DFT results

1. hcp metallic silver (P6$_{3}$/mmc), [11$\bar{2}$0], [0001] shear strain component = +1.5%: mBEEF computed electronic band gap 0.00 eV [experiment: unstrained Ag (Fm-3m): band gap = 0 eV (a metal, no gap)]
2. Cu7Ge (Fm-3m): HSE12s (remark: doubtful: the k-mesh, or the interpolation on it, may be too coarse) average DOS within approximately ±0.2 eV of the Fermi level 0.233 states/eV per atom
3. SrAu$_{2}$In$_{5}$ (C2/m): DFT (PBEsol) mass density 9.020 g/cm3, mean nearest-neighbor separation 2.815 Å, a-axis lattice constant 11.55 Å, unit-cell parameter b 8.227 Å, c-axis lattice parameter 4.410 Å, conventional-cell β 111.9 °
4. Cd$_{2}$SSe (R3m), under biaxial strain of +3% in the (0001) plane: GLLB-SC computed smallest direct gap 1.578 eV
5. CrSbF$_{6}$ (R$\bar{3}$), fixed MoSbF$_{6}$ cell: DFT (PBEsol) net magnetic moment μ 0.38 μ_B/atom
6. Ba2MgCl6 (P-62m): r²SCAN+D3(BJ) atomic volume 25.1 Å^3/atom
7. Ta$_{5}$V$_{2}$ (R$\bar{3}$m): r²SCAN+D3(BJ)-ATM atomic volume 16.6 Å^3/atom
8. BaCuP (P6$_{3}$/mmc): DFT-LDA computed electronic band gap 0.00 eV